When AlInSe2 (space group C2/c) is calculated with HSEsol, the computed band gap is 0.92 eV.
We ran LDA on the (110) surface of Sc5MnCu4 (space group P4/mmm) (4.5 Å film) and found that its computed band gap is 0.00 eV.
When Zn substituting for Bi (next to 3 S) in Bi3Te2S (space group P-3m1) (1 in 18) is calculated with LDA (remark: doubtful: it includes the strain energy of another functional's geometry), the substitution energy E_sub is 0.22 eV.
We ran MS-PBEl on TaW2MoAs6 (space group Cm) and found that its near-Fermi-level density of states (DOS, window half-width ≈ 0.4 eV) is 0.408 states/eV per atom.
We ran PET-OMAD-S (machine-learned potential) on GaAlCu2Ag2Ti2 (space group P-4m2) (remark: doubtful: the cell and its end members may not have kept one structure) and found that its formation energy referenced to the F-43m phases of TiAgCuAl and TiAgCuGa is -0.012 meV/atom.
When a (100)-oriented surface of Na4KI5 (space group Immm) (film 9.2 angstroms in thickness) is calculated with r2SCAN+D3(BJ)-ATM, the ionization potential is 5.80 eV.
We ran r2SCAN on BiSn2InCu4 (space group Pmm2) and found that its near-Fermi-level density of states (DOS, window half-width ≈ 0.4 eV) is 0.321 states/eV per atom, its arithmetic mean of the Voigt and Reuss shear moduli is 35.44 GPa, its Hill Young's modulus EH is 93.29 GPa, its formation energy referenced to the Pmm2 phases of Cu4Sn3Bi and Cu4In3Bi is -10.94 meV/atom, its Hill-averaged Poisson ratio is 0.316 and its isotropic aggregate VP is 3.868 km/s.
When a neutral Ge-site vacancy (site 3 of 4) in Mn2Y3Ge7 (space group P2/m) (24 atoms per supercell) is calculated with HISS, the near-Fermi-level density of states (DOS, window half-width ≈ 0.4 eV) is 0.361 states/eV per atom, the degree of spin polarisation around EF is -16.03 %, the net μ_spin per cell is 13.11 μB and the maximum atom-resolved spin moment is 3.764 μB.
We ran PBEsol on a neutral Cu vacancy (7-fold site) in SrCu3Ge2 (space group P63/mmc) (36-atom cell) and found that its near-Fermi-level density of states (DOS, window half-width ≈ 0.4 eV) is 0.390 states/eV per atom.
We ran LDA on YNiP2 (space group I-4m2) and found that its near-Fermi-level density of states (DOS, window half-width ≈ 0.4 eV) is 0.340 states/eV per atom.
We ran r2SCAN on a Cu-for-Zn substitution in Zn4RuSc2 (space group P4/nmm) (1-in-16 replacement) and found that its near-Fermi-level density of states (DOS, window half-width ≈ 0.4 eV) is 0.374 states/eV per atom.
We ran HSE06 on YUO4 (space group I41/amd) (remark: doubtful) and found that its near-Fermi-level density of states (DOS, window half-width ≈ 0.4 eV) is 0.002 states/eV per atom.
We ran PET-OMat-S (machine-learned potential) on Ga3B15P16O2 (space group Cm) (two solute atoms near each other) (remark: doubtful: the cells may differ in a second way, such as a distortion that only some of them made, so their differences needn't come from the stated change) and found that its pair association energy (negative favors association) is -1.865 eV.
When the (110) surface of Ba2SeTe (space group P4/mmm) (13.5 Å film) is calculated with HSE06, the computed minimum direct energy gap is 2.555 eV.
When a neutral Nb-site vacancy in NbVO4 (space group P-6m2) (24 atoms per supercell) is calculated with optB88-vdW, the near-Fermi-level density of states (DOS, window half-width ≈ 0.4 eV) is 0.462 states/eV per atom, the degree of spin polarisation around EF is -12.89 %, the net μ_spin per cell is 3.009 μB and the maximum atom-resolved spin moment is 0.723 μB.
We ran r2SCAN+SOC on a neutral Ag-site vacancy (site 2 of 2) in Ag6AuPd (space group P-6m2) (vs. pure elements, 24 atoms/cell) (remark: doubtful: it includes the strain energy of another functional's geometry) and found that its defect formation enthalpy ΔHf is 1.02 eV.
We ran PET-MAD-S 1.6 (machine-learned potential) on Sc3Te4 (space group C2/m) and found that its B0 is 48 GPa.
We ran HSE06 on a (100)-oriented surface of Bi2Y2Ba2S (space group I4/mmm) (film 12.9 angstroms in thickness) and found that its work function Φ is 2.60 eV.
When a (010)-oriented surface of NbHf4C2N3 (space group Cm) (film 6.8 angstroms in thickness) is calculated with HSE12s, the work function Φ is 2.48 eV.
When a (100)-oriented surface of GaInAg2Se2Te2 (space group C2) (film 9.3 angstroms in thickness) is calculated with r2SCAN+D4 (remark: doubtful: the cells may differ in a second way, such as a distortion that only some of them made, so their differences needn't come from the stated change), the electron affinity χ is 3.79 eV.
When neutral antisite Ir on the Cu sublattice in Al3Cu2NiIr2 (space group Cmm2) (32 atoms per supercell) is calculated with PBEsol, the near-Fermi-level density of states (DOS, window half-width ≈ 0.4 eV) is 0.531 states/eV per atom.
We ran HSE06 on BiAgSrBa (space group F-43m) and found that its mean atomic volume is 35.2 Å3/atom.
When a (110)-oriented surface of B2 TlLa (film 13.9 angstroms in thickness) is calculated with HSE06, the computed band gap is 0.00 eV.
We ran r2SCAN on a Zn-for-Co substitution in PtCo3Sc2 (space group R-3m) (doped with 8.33% zinc) and found that its near-Fermi-level density of states (DOS, window half-width ≈ 0.4 eV) is 0.661 states/eV per atom, its degree of spin polarisation around EF is -32.59 %, its net μ_spin per cell is 11.41 μB and its maximum atom-resolved spin moment is 1.539 μB.
When a (110)-oriented surface of La4CSe3 (space group P2/c) (film 10.7 angstroms in thickness) is calculated with MS-PBEl, the work function Φ is 2.23 eV.
When Pb2PdNd (space group Cmcm) is calculated with MS0, the near-Fermi-level density of states (DOS, window half-width ≈ 0.4 eV) is 0.765 states/eV per atom, the degree of spin polarisation around EF is 46.14 % and the maximum atom-resolved spin moment is 2.884 μB.
We ran LDA on P substituting for O in rhombohedral LaGaO3 (space group R-3c) (4.17% P) and found that its net μ_spin per cell is 1 μB and its maximum atom-resolved spin moment is 0.224 μB.
When a (110)-oriented surface of VCo (space group Pm-3m) (film 8.1 angstroms in thickness) is calculated with PBEsol, the net spin moment is 0.51 μB per atom.
We ran r2SCAN+rVV10 on a (110)-oriented surface of Ru4MnV5 (space group P4/mmm) (film 8.3 angstroms in thickness) (remark: doubtful: it includes the strain energy of another functional's geometry) and found that its γ_surf is 2.99 J/m2.
When a neutral Cu vacancy in Sc4Rh3Cu (space group P4/mmm) (32-atom cell, from the pure elements) is calculated with HSE06 (remark: doubtful: it includes the strain energy of another functional's geometry), the defect formation enthalpy ΔHf is 1.26 eV.
We ran vdW-DF on a (110)-oriented surface of Zn2Sr3Ba (space group P4mm) (film 11.1 angstroms in thickness) (remark: doubtful: it includes the strain energy of another functional's geometry) and found that its γ_surf is 0.66 J/m2.
When a Ga-for-B substitution in V2HfB6 (space group P-31m) (1-in-18 replacement) is calculated with TM, the near-Fermi-level density of states (DOS, window half-width ≈ 0.4 eV) is 0.429 states/eV per atom.